DFT-r2SCAN run on low-density a-InGaZnO4 model with ρ = 4.75 g·cm⁻³, Zn atom (neighbours O at 1.86, 1.95, 1.99 and 2.15 Å; nearest metal In at 2.77 Å; 4.16 Å from the defect) at an O vacancy holding one H (charge 0; as H on metal; the missing O was bonded to 2 In and 1 Ga; nearest metals Ga at 1.7 Å, In at 1.9 Å, Ga at 3.3 Å, In at 3.4 Å and Zn at 3.7 Å) (remark: a learned potential made the glass; this form is never the stable one in HSE06) finished: integrated s spin density within the atom's PAW sphere = 0.001 electrons, p contribution to the atom's net spin in its projector augmented-wave (PAW) sphere = 0.000 electrons, on-site d spin population (PAW sphere) = 0.000 electrons